Computed values

Gd3 O7 Ru1 (space group Cmc2_1), Gd and Ru on each other's sites, charge: 0; DFT (r2SCAN); antisite pair formation energy (nearby sites): 2.36 eV
Ga3 Os1 (space group P4_2/mnm), substitutional Si on the Ga site (SiGa), site 8j at 0.35 0.35 0.27; hybrid DFT (HSE06); transition level ε(0/+1) measured from the VBM: 1.14 eV; transition level ε(0/+1) measured down from the CBM: 0.01 eV
Ba2 Ge1 (space group Pnma), substitutional La on the Ba site (LaBa), site 4c at 0.15 0.25 0.58, in the growth that favours it most; r2SCAN with HSE06 band edges (remark: further charges may be stable); ΔEf(q = +1) with the Fermi energy at the VBM: -0.35 eV; ΔEf(q = 0) with the Fermi energy at the VBM: -0.05 eV
Bi3 In5 S12 (20-1) (space group C2/m), terminated by half a plane of In over 2 S, from the bulk band edges; DFT (r2SCAN); conduction band minimum below the vacuum level: 5.15 eV